Calculations on Ru at the Ir Σ3 (112)[1-10] symmetric tilt GB (fcc) (Γ = 1/0.72 atoms/nm²) with PBEsol (remark: only its sign in r2SCAN was checked against measurements) yield a solute-induced change in the work of separation per solute atom in the Rice-Wang model, lowest-energy site on either fracture surface (negative = embrittling) of -0.05 eV.
With r2SCAN+rVV10, we obtain for a C atom (bonded to H, 2 C and Ru, and to Si of the surface) of intact adsorbed (benzene)(1,3-cyclohexadiene)ruthenium on dried amorphous SiO2, with strained, exposed Si and 1.4 free OH per nm² (coverage 0.69 per nm²) (remark: one small patch, and a learned potential made the glass; the surface is metastable, as it has a lower form) a bond length d(C-H) of 1.18 Å, a smallest bonded C–C distance of 1.49 Å, a maximum bond distance r_max(C–C) of 1.54 Å, a bond length d(C-Ru) of 2.37 Å, a carbon–silicon bond distance to the surface of 1.93 Å and a height relative to the topmost heavy atom of the surface before adsorption of 0.3 Å.
With r2SCAN with a full core hole, we obtain for an O atom (neighbours In at 2.05 Å (which has 4 O), In at 2.06 Å (5 O), In at 2.15 Å (6 O); 3.3 Å from the defect) at an O vacancy (charge +2; the missing O was bonded to 4 In; nearest metals In at 2.3 Å, In at 2.5 Å, In at 2.7 Å, In at 2.8 Å and Zn at 3.1 Å) in amorphous In-Zn oxide (In:Zn = 1:1) (1 eV broadening, energy scale calibrated to ZnO's measured peak) (remark: such values missed their lab check; a learned potential made the glass; includes a lasting rearrangement of the glass) an O K-edge XANES onset energy at σ = 0.25 Mb of 530.92 eV, a center of mass of the O K-edge XAS spectrum between 528 and 548 eV of 538.08 eV, a X-ray absorption peak energy Ep (O K edge, 1st of 4 peaks) of 532.9 eV, an O K-edge XAS peak position (peak 2 of 4) of 537.8 eV, an O K-edge XANES peak position (peak 3 of 4) of 539.4 eV and a location of the 4th of 4 maxima in the O K-edge absorption cross-section of 543.9 eV.
Calculations on the band of the bend of OH bonded to two Al (the 2nd highest in wavenumber of 4 such; one mode per cell) at the reacting site after the step O-SiMe3* + ZnEt2 → O-ZnEt* + SiMe3Et (earlier: SiMe3(NMe2) binds at O-H and loses NMe2 as HNMe2) on hydroxylated α-Al2O3(0001) surface with 15.3 bridging OH groups per nm² (cell area 1.4 nm²) with r2SCAN+rVV10 (remark: such values missed their lab check in r2SCAN+rVV10; the product may have lower forms) yield a band position (harmonic approximation) of 950 cm-1.
Calculations on dissolved Mo in RuSi (Pm-3m) (rich limits set by the pure elements or spontaneous vacancies, ignoring other compounds) with r2SCAN (remark: this method missed its lab check; may not be converged with the cell's size; this route is in doubt) yield an equilibrium Ea for Ru-vacancy-assisted diffusion from the ground-state site, Ru-rich of 4.74 eV and an equilibrium activation energy for diffusion by the Ru vacancy mechanism, relative to its most stable site (Si-rich limit) of 4.47 eV.
With r2SCAN, we obtain for silicon carbide (F-43m) (relaxed [100] tensile loading at a fixed hydrostatic pressure of 4 GPa, with the pressurized crystal as the stress and strain reference) a true tensile stress at 15% strain of 58.7 GPa, a true tensile stress at 17.5% strain of 67.9 GPa, a true tensile stress at 20% strain of 76.5 GPa, a true tensile stress at 22.5% strain of 84.2 GPa, a true tensile stress at 25% strain of 91.0 GPa and a true tensile stress at 27.5% strain of 96.8 GPa.
Calculations on an F atom (in ClF, which has no bond to the surface; bonded to Cl; accepting an H bond from O) of reacted ClF3 (split into ClF (with no bond to the surface) and 2 × F (on Hf)) on non-crystalline HfO2 carrying 6.7 OH per nm² of surface (adsorbate coverage of 0.84 per nm²) with r2SCAN ΔSCF on r2SCAN+rVV10 geometries (remark: not checked against measurements; one small patch, and a learned potential made the glass; other products may be lower; less sure, as electrons probably drifted into a level that the hole pulls down) yield a F 1s chemical shift referenced to gas-phase ClF3, mean of 3 F bonded to Cl of -3.55 eV and a screening-induced part of the F 1s core-level shift relative to the average of 3 F atoms bonded to Cl in free ClF3 molecules of -1.73 eV.
With DD-PBE0 on HSE06 geometries, we obtain for the magnesium–cadmium complex (Mg_Ga–Cd_Ga) in gallium nitride (charge 0, spin 1, about Cs symmetry, nucleus: Ga with 4 N at 1.90 to 1.95 Å, 3.98 Å from the atom with the most spin, mean of 2 alike) (remark: the isotropic part lacks core polarization) a gallium-69 contact hyperfine constant of -40.7 MHz and a dipolar hyperfine coupling T(⁶⁹Ga) (A∥ = A_iso + 2T) of 1.15 MHz.